Simulation summary

Task: estimate the r²SCAN result for Lu2YN3 (P-3m1).
Answer: shear modulus G 145 GPa and E 343 GPa